- diffusion of the pair of substitutional Zn and a vacancy on Si sites in bulk C11b MoSi2: RPBE (remark: not checked against measurements) migration energy 0.58 eV
- Nb2N (P-31m, trigonal), vacancy-assisted vanadium migration, Nb-site substitutional–vacancy pair, vacancy also on the Nb site: optB86b-vdW on r2SCAN geometries (remark: not checked against measurements; activation energies built on it missed their lab check) in-plane migration barrier, (001) plane 2.94 eV, upper bound on the migration barrier for three-dimensional diffusion 3.54 eV, E_saddle,max (solute hops) − E_min (solute–vacancy pair) 2.83 eV
- diffusion of the pair of substitutional Ag and a vacancy on Si sites along the (114)[1-10] symmetric tilt grain boundary in C11b WSi2: DFT-PBEsol (remark: not checked against measurements) migration barrier E_m, [1-10] direction 1.68 eV, migration barrier E_m, [22-1] direction 3.58 eV, migration barrier along the easiest direction, referenced to bulk 0.94 eV
- theta-TaN (P-6m2), Sn migration by the vacancy mechanism, path: the lowest for long-range travel, on Ta's site, paired with a vacancy of Ta: DFT-r2SCAN (remark: not checked against measurements) migration barrier 4.20 eV
- IrO2 (P4_2/mnm, tetragonal), vacancy-assisted Os migration, Ir-site substitutional–vacancy pair, vacancy also on the Ir site: PBEsol on r2SCAN geometries (remark: not checked against measurements; activation energies built on it missed their lab check) 3D migration barrier 5.12 eV, E_saddle,max (solute hops) − E_min (solute–vacancy pair) 5.12 eV
- NiAl (Pm-3m, cubic), vacancy-assisted Y migration, starting from Y_Ni + V_Ni, lowest-energy pair with Y moved to the Al site: optB86b-vdW on r2SCAN geometries (remark: not checked against measurements; an upper bound; activation energies built on it missed their lab check) 3D migration barrier 2.49 eV, E_saddle,max (solute hops) − E_min (solute–vacancy pair) 0.67 eV
- Ti2AlC (P63/mmc), Cr migration by the interstitial mechanism: optB86b-vdW on r2SCAN geometries (remark: not checked against measurements) in-plane migration barrier, (001) plane 0.27 eV, upper bound on the migration barrier for three-dimensional diffusion 4.48 eV, solution energy at the highest saddle point, relative to bulk Cr 2.49 eV
- HfB2 (P6/mmm, hexagonal), vacancy-assisted Al migration, Hf-site substitutional–vacancy pair, vacancy also on the Hf site: optB86b-vdW on r2SCAN geometries (remark: not checked against measurements; an upper bound; a lower path may be missing; activation energies built on it missed their lab check) in-plane migration barrier, (001) plane 5.32 eV, upper bound on the migration barrier for three-dimensional diffusion 8.84 eV, E_saddle,max (solute hops) − E_min (solute–vacancy pair) 1.03 eV
- WC (P-6m2), Au migration by the vacancy mechanism, on W's site, paired with a vacancy of W: optB86b-vdW on r2SCAN geometries (remark: not checked against measurements; activation energies built on it missed their lab check) in-plane migration barrier, (001) plane 4.15 eV, upper bound on the migration barrier for three-dimensional diffusion 4.67 eV, E_saddle,max (solute hops) − E_min (solute–vacancy pair) 3.09 eV
- cubic CaF2, migration of the O interstitial, path: the lowest for long-range travel, charge 0: DFT-PBEsol (remark: not checked against measurements) migration barrier 0.18 eV